First-principles data

When hexagonal Li1 Na5 Te6 (P-62m, No. 189) is calculated with PBEsol, the density of states within about 0.4 eV of the Fermi energy is 0.362 states/eV per atom. We ran CHGNet 0.3.0+D3(BJ) (machine-learned potential) on monoclinic GaAlO$_3$ (+1.6% uniaxial strain along [100]) and found that its E(ε) − E(0) is 0.834 meV/atom and its uniaxial stress σ (positive in tension) is 1.700 GPa. We ran PBE on rhombohedral As1 Ba1 Co2 O8 P1 (R3, No. 146) (-3% biaxial strain in the (0001) plane, other dimensions held) and found that its magnetization M is 0.46 μB/atom. When orthorhombic Ga1 P2 Sb1 (Pmmn, No. 59) is calculated with PBEsol (remark: doubtful), the density of states within about 0.2 eV of the Fermi energy is 0.336 states/eV per atom. We ran PBE on SnCSi2O8 (P3) (on the lattice of GeCSi2O8) and found that its electron effective mass is 0.76 m_0. We ran PBEsol on BeZnSeTe (P3m1) and found that its theoretical E$_g$ is 1.19 eV. We ran PBE on orthorhombic O6 Pb1 Sr1 Ti2 (Cmcm, No. 63) and found that its mean atomic volume is 12.3 Å^3/atom. We ran r2SCAN+D3(BJ)-ATM on Sn4S3Se5 (Cm) (-1% biaxial strain in the (100) plane) and found that its theoretical minimum direct energy gap is 0.987 eV.